Relaxed structures from a DFT study of interstitial Li at the In core of the 30° Shockley partial in InP (F-43m)

They can include metastable forms and reference structures, such as a clean host or a free molecule. Learned potentials proposed many of the starting structures, and made any amorphous part.

The defect in the dipole's cell (In288LiP288, charge +1), relaxed in r2SCAN:
577
Lattice="22.3452 -20.4671 0.9988 21.172 20.4671 -0.9253 0 0 16.707" pbc="T T T"
P 13.006 9.791 -0.401
In 29.896 10.653 -0.352
In 27.527 7.23 -0.256
P 27.507 9.781 -0.253
In 15.433 10.636 -0.275
P 15.464 13.201 -0.253
In 17.968 3.836 -0.15
P 17.894 6.387 -0.223
P 25.131 6.373 -0.192
In 20.312 7.226 -0.187
P 20.284 9.781 -0.205
In 22.695 10.628 -0.199
P 22.7 13.183 -0.161
In 17.89 14.041 -0.174
In 25.104 14.036 -0.196
In 25.202 3.818 -0.129
P 17.963 16.601 -0.084
P 25.133 16.59 -0.114
In 20.388 17.469 -0.06
In 15.86 0.445 0.04
In 22.926 0.412 0.021
P 13.523 -0.478 0.144
P 18.292 -3.831 0.209
In 20.7 -2.985 0.174
In 13.548 -3.031 0.297
In 27.987 -2.994 0.251
P 30.527 -7.231 0.4
P 32.979 -3.755 0.401
In 11.175 -6.563 0.486
In 32.949 -6.338 0.497
P 11.227 -4.049 0.498
P 8.735 -7.277 0.62
In 6.347 -3.003 0.741
In 35.418 -2.911 0.852
P 6.401 -0.441 0.874
In 4.069 0.471 0.992
P 42.943 -0.437 1.091
In 40.542 0.418 1.153
P 4.412 3.005 1.247
P 35.565 -0.364 1.256
In 6.864 3.835 1.308
P 6.923 6.391 1.425
In 35.973 3.836 1.513
P 9.978 -0.636 1.636
P 35.947 6.433 1.571
In 9.361 7.207 1.622
P 11.893 2.924 1.722
P 33.514 3.125 1.692
Li 33.539 5.617 1.69
In 31.064 7.349 1.713
P 31.121 9.871 1.734
In 11.796 10.668 1.671
In 14.302 3.829 1.849
P 14.243 6.385 1.768
P 28.728 6.386 1.835
P 16.654 9.787 1.822
In 26.304 10.63 1.846
In 28.8 3.827 1.907
P 21.522 6.375 1.91
In 16.668 7.229 1.854
In 23.93 7.224 1.901
P 23.901 9.779 1.888
In 19.073 10.631 1.881
P 19.094 13.188 1.915
P 26.303 13.184 1.88
In 21.507 14.044 1.935
P 31.286 -0.442 2.01
P 19.182 2.975 1.96
P 26.409 2.967 1.963
In 21.594 3.82 1.978
P 21.57 16.601 2.023
In 23.98 17.469 1.999
P 24.138 -0.45 2.113
In 12.246 0.414 2.147
In 19.348 0.427 2.141
In 26.526 0.41 2.08
In 21.941 -16.622 2.248
P 16.947 -0.425 2.19
P 19.529 -17.489 2.295
P 22.002 -14.063 2.337
In 24.421 -13.211 2.344
In 21.991 -6.396 2.344
P 21.92 -3.842 2.268
In 17.102 -2.977 2.303
In 24.332 -3 2.278
In 17.214 -13.186 2.402
P 24.443 -10.653 2.375
P 17.192 -10.637 2.429
In 19.61 -9.795 2.379
In 26.865 -9.809 2.422
P 19.577 -7.241 2.361
P 26.854 -7.25 2.392
P 14.708 -3.843 2.412
P 29.228 -3.84 2.37
In 31.644 -2.951 2.416
In 14.753 -6.397 2.451
In 29.277 -6.4 2.47
In 9.962 -3.099 2.48
P 31.727 -10.685 2.567
In 12.374 -9.807 2.57
P 12.356 -7.262 2.613
P 34.165 -7.224 2.61
In 33.518 0.655 2.568
In 7.528 -6.431 2.718
In 36.597 -6.396 2.826
P 7.559 -3.882 2.779
In 7.827 0.432 2.807
P 36.657 -3.833 2.915
In 39.107 -3.013 3.013
P 2.981 -0.439 3.095
In 0.595 0.435 3.144
P 39.356 -0.46 3.229
In 36.958 0.358 3.328
P 8.137 2.931 3.381
P 37.106 2.945 3.579
In 10.593 3.727 3.749
P 10.584 6.31 3.733
In 34.818 7.328 3.748
P 32.355 6.516 3.773
In 13.001 7.214 3.84
P 13.005 9.787 3.779
In 29.909 10.677 3.844
In 32.327 3.945 3.862
In 27.538 7.238 3.939
P 27.519 9.793 3.926
In 15.432 10.632 3.901
P 15.46 13.194 3.92
P 29.997 2.945 3.974
P 15.525 2.972 3.974
In 17.952 3.819 4.032
P 17.886 6.376 3.955
P 25.143 6.375 3.989
In 20.305 7.224 3.992
P 20.284 9.782 3.973
In 22.697 10.635 3.979
P 22.713 13.194 4.015
In 17.884 14.034 4.006
In 25.121 14.054 3.982
In 30.051 0.352 4.09
P 22.815 2.969 4.075
In 25.216 3.819 4.056
P 17.956 16.591 4.099
P 25.189 16.615 4.063
In 20.373 17.461 4.12
P 27.67 -0.466 4.198
P 20.58 -0.437 4.218
In 15.661 0.429 4.241
In 22.974 0.417 4.209
P 23.135 -17.475 4.333
In 25.555 -16.611 4.341
In 18.327 -16.633 4.394
P 25.629 -14.055 4.436
In 20.796 -13.209 4.43
P 23.201 -7.247 4.44
P 25.552 -3.855 4.386
P 18.317 -3.836 4.385
In 20.719 -2.988 4.353
In 27.97 -3.005 4.432
P 13.221 -0.432 4.373
P 18.381 -14.069 4.477
In 28.055 -13.208 4.504
P 20.809 -10.651 4.465
P 28.091 -10.647 4.521
In 16.016 -9.782 4.536
In 23.226 -9.803 4.46
P 15.977 -7.237 4.523
In 18.382 -6.388 4.454
In 25.621 -6.409 4.468
In 13.476 -2.981 4.479
P 13.605 -10.62 4.633
In 30.519 -9.797 4.635
P 30.532 -7.224 4.576
P 32.99 -3.733 4.553
In 11.111 -6.35 4.675
In 32.954 -6.319 4.668
P 11.057 -3.762 4.692
P 8.729 -7.244 4.801
In 6.432 -2.997 4.91
In 35.455 -2.97 5.02
P 6.737 -0.438 4.999
In 4.291 0.429 5.137
P 42.91 -0.447 5.275
In 40.532 0.43 5.335
P 4.446 2.983 5.413
P 35.842 -0.468 5.484
In 33.553 0.646 5.466
In 6.884 3.819 5.465
P 6.933 6.381 5.587
In 35.959 3.872 5.687
P 35.998 6.428 5.778
In 9.364 7.208 5.79
In 11.793 10.676 5.846
P 11.841 2.889 5.929
P 33.549 3.159 5.905
In 31.126 7.305 5.913
P 31.129 9.844 5.909
In 14.273 3.797 6.037
P 14.229 6.361 5.95
P 28.76 6.374 6.004
In 16.656 7.218 6.03
P 16.648 9.778 5.999
In 26.303 10.625 6.023
P 19.188 2.976 6.133
P 26.423 2.967 6.149
In 28.825 3.808 6.075
P 21.524 6.376 6.085
In 23.932 7.222 6.078
P 23.899 9.777 6.064
In 19.069 10.628 6.059
P 19.093 13.187 6.094
P 26.297 13.177 6.062
In 21.506 14.045 6.109
P 31.334 -0.417 6.172
In 21.599 3.821 6.152
P 21.572 16.604 6.195
In 23.982 17.479 6.16
P 16.966 -0.434 6.287
P 24.157 -0.445 6.321
In 19.361 0.427 6.277
In 26.551 0.413 6.306
In 21.93 -16.615 6.426
P 19.521 -17.48 6.47
P 22 -14.057 6.511
In 24.416 -13.199 6.52
P 19.582 -7.234 6.547
In 21.995 -6.392 6.527
P 14.709 -3.851 6.539
P 21.923 -3.838 6.456
P 29.248 -3.824 6.54
In 17.102 -2.984 6.46
In 24.336 -2.996 6.462
In 17.223 -13.182 6.588
P 17.207 -10.631 6.618
P 24.444 -10.643 6.551
In 19.618 -9.788 6.562
In 26.868 -9.8 6.601
P 26.86 -7.241 6.567
In 14.759 -6.402 6.611
In 29.283 -6.385 6.643
In 31.674 -2.928 6.58
In 12.103 0.406 6.568
P 31.728 -10.685 6.741
In 12.371 -9.803 6.719
P 12.358 -7.261 6.704
P 34.161 -7.216 6.786
In 7.522 -6.446 6.914
In 9.925 -3.098 6.921
In 36.601 -6.418 7.009
P 7.527 -3.901 7.002
P 36.669 -3.865 7.103
In 39.108 -3.014 7.198
P 3.005 -0.426 7.192
In 7.68 0.449 7.232
In 0.609 0.436 7.279
P 39.417 -0.469 7.432
In 37.042 0.375 7.589
P 8.09 2.967 7.582
P 9.931 -0.626 7.745
P 37.114 2.961 7.753
In 10.56 3.747 7.945
P 10.574 6.325 7.911
In 34.768 7.306 7.858
In 32.39 3.957 8.046
P 32.356 6.498 7.971
In 12.995 7.218 8.015
P 13.005 9.79 7.952
In 29.907 10.638 8.02
P 15.553 2.978 8.147
P 17.893 6.39 8.131
In 27.551 7.22 8.103
P 27.513 9.774 8.1
In 15.434 10.629 8.082
P 15.466 13.19 8.106
P 30.038 2.976 8.157
In 17.966 3.839 8.203
In 25.212 3.816 8.229
P 25.146 6.372 8.163
In 20.311 7.228 8.167
P 20.283 9.783 8.15
In 22.694 10.63 8.155
P 22.698 13.185 8.193
In 17.889 14.04 8.187
In 25.102 14.037 8.16
P 25.13 16.592 8.242
In 30.218 0.406 8.347
P 22.808 2.967 8.252
P 17.963 16.599 8.286
In 20.387 17.469 8.301
P 20.535 -0.43 8.402
P 27.802 -0.437 8.383
In 15.858 0.445 8.393
In 22.94 0.413 8.39
P 23.14 -17.474 8.5
In 25.564 -16.613 8.5
In 20.703 -2.981 8.531
P 13.521 -0.477 8.498
In 18.329 -16.627 8.578
P 25.633 -14.056 8.601
In 20.811 -13.204 8.613
P 20.822 -10.646 8.644
In 23.236 -9.796 8.64
P 23.216 -7.239 8.618
In 18.368 -6.382 8.633
In 25.635 -6.395 8.644
P 18.295 -3.828 8.564
P 25.574 -3.839 8.561
In 27.993 -2.985 8.603
P 18.405 -14.065 8.657
In 28.062 -13.219 8.671
P 28.093 -10.653 8.695
In 15.993 -9.78 8.71
P 15.958 -7.228 8.704
P 30.533 -7.223 8.749
P 32.987 -3.721 8.733
In 13.548 -3.03 8.652
P 13.581 -10.611 8.805
In 30.52 -9.798 8.81
In 11.173 -6.56 8.846
In 32.949 -6.304 8.843
In 33.551 0.622 8.848
P 11.226 -4.047 8.853
P 8.738 -7.288 8.977
In 6.345 -3.003 9.097
In 35.459 -2.957 9.179
P 6.395 -0.441 9.23
In 4.062 0.471 9.349
P 42.97 -0.44 9.463
In 40.575 0.419 9.541
P 35.782 -0.457 9.621
P 4.409 3.005 9.601
In 6.86 3.836 9.661
In 35.921 3.895 9.837
P 6.921 6.392 9.778
P 35.985 6.443 9.908
P 9.975 -0.635 9.988
P 33.58 3.006 10.047
In 9.359 7.207 9.975
In 11.793 10.673 10.021
P 11.891 2.924 10.075
P 14.242 6.385 10.121
In 31.144 7.293 10.079
P 31.133 9.836 10.097
In 14.301 3.829 10.202
In 28.817 3.826 10.225
P 28.763 6.387 10.187
In 16.667 7.23 10.209
In 23.935 7.224 10.25
P 16.652 9.787 10.182
P 23.903 9.78 10.239
In 19.072 10.631 10.237
In 26.309 10.627 10.196
P 26.305 13.182 10.232
P 19.18 2.977 10.312
P 26.424 2.965 10.319
In 21.591 3.823 10.327
P 21.525 6.378 10.261
P 19.093 13.189 10.275
In 21.506 14.044 10.291
P 31.554 -0.34 10.435
In 26.575 0.41 10.449
P 21.569 16.601 10.383
In 23.978 17.469 10.356
P 16.944 -0.425 10.543
P 24.176 -0.442 10.477
In 12.243 0.414 10.5
In 19.344 0.428 10.493
P 19.536 -17.484 10.648
In 21.944 -16.618 10.603
P 21.929 -3.835 10.623
In 24.344 -2.993 10.632
P 22.013 -14.06 10.692
In 17.214 -13.183 10.748
In 24.429 -13.206 10.698
P 24.45 -10.647 10.729
In 19.618 -9.786 10.732
P 19.586 -7.233 10.715
P 26.866 -7.238 10.744
In 21.999 -6.388 10.698
P 29.259 -3.818 10.712
In 17.102 -2.976 10.657
In 31.665 -2.865 10.744
P 17.208 -10.632 10.781
In 26.872 -9.799 10.774
In 14.753 -6.398 10.805
In 29.29 -6.379 10.815
P 14.708 -3.843 10.766
In 9.96 -3.097 10.835
P 31.726 -10.684 10.92
In 12.374 -9.809 10.926
P 12.357 -7.263 10.968
P 34.161 -7.219 10.955
In 7.532 -6.437 11.073
P 7.56 -3.886 11.133
In 36.598 -6.411 11.187
In 7.826 0.434 11.159
P 36.658 -3.852 11.277
In 39.095 -2.997 11.373
P 2.983 -0.439 11.459
In 0.597 0.435 11.52
P 39.343 -0.444 11.609
In 36.957 0.452 11.676
P 8.136 2.933 11.733
P 37.113 3.008 11.907
In 34.77 7.264 12
In 10.593 3.728 12.103
In 32.368 3.898 12.076
P 10.584 6.312 12.086
P 32.359 6.449 12.149
P 13.005 9.789 12.13
In 13 7.216 12.192
In 29.92 10.663 12.191
P 15.524 2.972 12.327
P 30.01 2.984 12.325
P 17.886 6.376 12.309
P 25.149 6.38 12.338
In 20.304 7.223 12.343
In 27.55 7.238 12.273
P 20.286 9.78 12.326
P 27.523 9.793 12.277
In 15.43 10.635 12.261
In 22.698 10.634 12.33
P 15.457 13.199 12.288
In 25.123 14.053 12.333
In 30.166 0.42 12.409
P 22.809 2.969 12.422
In 17.95 3.819 12.385
In 25.207 3.824 12.392
P 22.715 13.193 12.368
In 17.881 14.041 12.363
P 25.192 16.614 12.415
P 17.946 16.6 12.458
In 20.368 17.461 12.479
P 20.578 -0.438 12.567
P 27.775 -0.442 12.562
In 15.657 0.428 12.593
In 22.97 0.418 12.551
P 23.136 -17.473 12.69
In 18.346 -16.615 12.746
In 25.556 -16.61 12.696
P 18.316 -3.839 12.738
P 25.574 -3.839 12.738
In 20.719 -2.989 12.705
P 13.218 -0.433 12.726
P 18.4 -14.055 12.825
P 25.629 -14.054 12.792
In 20.809 -13.2 12.784
P 20.818 -10.642 12.818
In 23.234 -9.794 12.813
P 23.213 -7.237 12.793
In 18.378 -6.392 12.806
In 25.634 -6.396 12.819
In 13.475 -2.982 12.832
In 27.997 -2.99 12.77
In 28.054 -13.207 12.858
P 28.09 -10.646 12.875
In 16.002 -9.797 12.878
P 15.974 -7.247 12.875
P 30.527 -7.225 12.926
P 32.966 -3.745 12.897
P 13.602 -10.662 12.976
In 30.517 -9.798 12.987
In 11.111 -6.351 13.027
In 32.948 -6.329 13.016
P 11.057 -3.763 13.045
P 8.732 -7.254 13.155
In 6.434 -2.996 13.262
In 35.415 -3.01 13.356
P 6.743 -0.438 13.353
In 4.298 0.429 13.493
P 42.892 -0.446 13.647
In 40.508 0.429 13.714
P 35.726 -0.456 13.756
P 4.448 2.984 13.768
In 6.886 3.82 13.819
P 6.934 6.381 13.941
In 35.986 3.902 14.019
P 35.98 6.445 14.081
In 9.365 7.208 14.144
In 33.543 0.64 14.153
P 33.566 3.127 14.203
In 31.131 7.289 14.221
In 11.796 10.673 14.198
P 11.842 2.889 14.282
P 14.23 6.362 14.303
P 31.132 9.83 14.268
In 14.273 3.798 14.391
In 28.782 3.839 14.386
P 21.522 6.375 14.435
P 28.753 6.394 14.365
In 16.657 7.217 14.385
In 23.929 7.223 14.422
P 16.649 9.778 14.355
P 23.899 9.777 14.415
In 19.07 10.627 14.411
In 26.303 10.625 14.37
P 19.095 13.186 14.444
P 26.298 13.177 14.414
P 19.186 2.975 14.485
P 26.4 2.967 14.49
In 21.595 3.821 14.501
In 21.509 14.043 14.461
P 21.577 16.601 14.546
In 23.986 17.478 14.512
P 16.962 -0.436 14.638
P 31.364 -0.449 14.583
In 19.355 0.426 14.625
In 26.543 0.413 14.622
P 24.151 -0.446 14.659
P 19.525 -17.479 14.826
In 21.936 -16.613 14.784
P 21.925 -3.838 14.807
In 17.1 -2.986 14.812
In 24.339 -2.996 14.81
P 22 -14.055 14.871
In 17.218 -13.181 14.922
In 24.417 -13.197 14.877
P 24.445 -10.641 14.906
In 19.616 -9.788 14.911
P 19.581 -7.234 14.899
P 26.862 -7.238 14.922
In 21.995 -6.392 14.878
P 14.707 -3.855 14.891
P 29.248 -3.824 14.896
In 12.104 0.407 14.922
P 17.203 -10.632 14.965
In 12.372 -9.815 15.045
In 26.869 -9.799 14.955
In 14.758 -6.407 14.959
In 29.286 -6.389 14.998
In 31.688 -2.991 14.959
P 31.729 -10.684 15.093
P 12.358 -7.271 15.053
P 34.159 -7.218 15.137
In 7.522 -6.443 15.26
In 9.927 -3.098 15.274
In 36.59 -6.393 15.368
P 7.528 -3.899 15.353
P 36.635 -3.825 15.47
In 39.086 -3.006 15.55
P 3.009 -0.427 15.545
In 0.614 0.435 15.633
In 7.686 0.45 15.585
P 39.283 -0.446 15.784
In 36.894 0.434 15.929
P 8.093 2.968 15.935
P 9.935 -0.626 16.1
P 37.111 2.993 16.095
In 34.785 7.326 16.155
In 10.563 3.748 16.299
In 32.303 3.87 16.289
P 10.576 6.326 16.265
P 32.347 6.462 16.33
In 12.998 7.218 16.369
P 15.555 2.977 16.501
P 29.956 2.987 16.489
In 30.125 0.44 16.641
P 22.801 2.965 16.603
P 20.524 -0.434 16.748
P 27.748 -0.448 16.717
P 23.144 -17.476 16.856
In 18.348 -16.621 16.93
In 25.566 -16.613 16.855
P 25.568 -3.844 16.914
P 18.383 -14.061 17.007
P 25.632 -14.057 16.956
In 20.8 -13.204 16.967
In 28.062 -13.222 17.025
P 28.091 -10.657 17.049
P 20.815 -10.647 16.996
In 23.231 -9.799 16.993
P 23.211 -7.243 16.97
In 18.365 -6.385 16.984
In 25.63 -6.401 16.999
In 15.993 -9.781 17.055
P 15.954 -7.23 17.056
P 13.574 -10.605 17.152
In 30.517 -9.805 17.164
